With r²SCAN+rVV10, we obtain for Sn2CdO2Br2 [No. 12] a m_e* of 0.44 m_0.

Calculations on Cd2SnO4 [C2/m] with PBEsol yield a m_e* of 0.22 m_0. As measured, Cd2SnO4 (phase not stated) has an electron mass of 0.36 m_e (film, 7e+20 carriers per cm³, 298 K, degenerate n-type, sputtered, from real permittivity, optical Drude analysis).

Calculations on a 2D sheet of Sb2SSeI2 [No. 6] (layer count 1) with HSE06+D3(BJ) yield a m_e* of 0.34 m_0.

With SCAN, we obtain for Fr2AsOF5 [No. 107] a m_e* of 0.64 m_0.

With PBEsol+D3(BJ), we obtain for a sheet of ZnTe [R-3m] (3 layers) a m_e* of 0.09 m_0.

With r2SCAN, we obtain for KRbSn2O3 [R-3m] a m_e* of 0.31 m_0.

With r²SCAN+D3(BJ), we obtain for CdCa2I6 [No. 162] (remark: doubtful) a m_e* of 0.58 m_0.

With PBEsol, we obtain for PbNiTh [No. 216] (remark: doubtful: the gap is so narrow that the bands may be inverted) a m_e* of 0.24 m_0.

Calculations on ordered Ba1.5Sr0.5Ca2Bi2S [No. 38] with PBEsol yield a m_e* of 0.17 m_0.

With r²SCAN+rVV10, we obtain for CrLiRb2I6 [No. 164] (remark: doubtful) a m_e* of 1.14 m_0.

Calculations on NaAlP2Se6 [C2] with r²SCAN+D3(BJ) yield a m_e* of 0.34 m_0.

With r²SCAN+SOC, we obtain for AlIrTaLi [No. 216] a m_e* of 0.34 m_0.